Relaxed structures from a DFT study of Te on Se's site in free-standing monolayer 2H-WSe2

They can include metastable forms and reference structures, such as a clean host or a free molecule. Learned potentials proposed many of the starting structures, and made any amorphous part.

A slab (Se71TeW36, charge -1, net moment 1 μB), relaxed in HSE06:
108
Lattice="19.7233 0 0 -9.8616 17.0809 0 0 0 19" pbc="T T F"
Se 3.282 1.897 7.733
Se 6.572 1.897 7.706
Se 9.862 1.896 7.697
Se 13.152 1.897 7.706
Se 16.442 1.897 7.733
Se -1.639 4.739 7.734
Se 1.639 4.739 7.734
Se 4.928 4.742 7.708
Se 8.217 4.744 7.697
Se 11.506 4.744 7.697
Se 14.796 4.742 7.708
Se -3.285 7.59 7.706
Se 0 7.583 7.714
Se 3.286 7.59 7.706
Se 6.573 7.59 7.697
Se 9.862 7.59 7.695
Se 13.151 7.59 7.697
Se -4.93 10.438 7.698
Se -1.642 10.436 7.702
Se 1.643 10.436 7.702
Se 4.93 10.438 7.698
Se 8.219 10.439 7.697
Se 11.505 10.439 7.697
Se -6.574 13.287 7.706
Se -3.288 13.286 7.701
Se 0 13.284 7.7
Se 3.289 13.286 7.701
Se 6.574 13.287 7.706
Se 9.862 13.287 7.708
Se -8.221 16.138 7.735
Se -4.937 16.135 7.715
Se -1.645 16.132 7.702
Se 1.645 16.132 7.701
Se 4.938 16.135 7.715
Se 8.221 16.138 7.734
Se 0 1.897 7.802
W 9.862 0 9.358
W 4.939 2.848 9.372
W 8.222 2.846 9.358
W 11.501 2.846 9.358
W 14.784 2.849 9.372
W 1.673 2.862 9.417
W 18.051 2.862 9.417
W 0 5.701 9.39
W 3.294 5.7 9.372
W 6.577 5.695 9.359
W 9.862 5.693 9.354
W 13.147 5.695 9.359
W 16.43 5.7 9.372
W -4.933 8.542 9.358
W -1.643 8.543 9.365
W 1.644 8.543 9.365
W 4.934 8.542 9.358
W 8.218 8.54 9.354
W 11.506 8.54 9.354
W -6.574 11.383 9.358
W -3.287 11.388 9.358
W 0 11.387 9.359
W 3.287 11.388 9.358
W 6.574 11.383 9.358
W 9.862 11.384 9.359
W -4.927 14.231 9.365
W -1.644 14.233 9.359
W 1.644 14.233 9.359
W 4.927 14.231 9.365
W 8.216 14.224 9.372
W 11.508 14.224 9.372
W 9.862 17.048 9.417
W -6.568 17.078 9.39
W -3.284 17.079 9.365
W 3.284 17.079 9.365
W 6.568 17.078 9.39
Se 6.588 1.898 11.023
Se 9.862 1.897 11.017
Se 13.136 1.898 11.023
Se 8.223 4.746 11.015
Se 11.501 4.746 11.015
Se 4.943 4.751 11.026
Se 14.781 4.751 11.026
Se -3.294 7.603 11.023
Se 0 7.608 11.032
Se 3.295 7.603 11.023
Se 6.578 7.594 11.015
Se 9.862 7.59 11.011
Se 13.146 7.594 11.015
Se -4.931 10.437 11.017
Se -1.644 10.443 11.019
Se 1.644 10.443 11.019
Se 4.931 10.437 11.017
Se 8.219 10.434 11.015
Se 11.505 10.434 11.015
Se -6.567 13.273 11.023
Se -3.283 13.282 11.02
Se 0 13.284 11.017
Se 3.284 13.282 11.02
Se 6.567 13.273 11.023
Se 9.862 13.27 11.027
Se -4.916 16.122 11.032
Se -1.638 16.13 11.019
Se 1.638 16.13 11.019
Se 4.916 16.122 11.032
Se 3.327 1.895 11.052
Se 16.396 1.895 11.052
Se -1.66 4.78 11.051
Se 1.661 4.78 11.051
Se -8.196 16.099 11.051
Se 8.196 16.098 11.051
Te 0 1.897 11.305
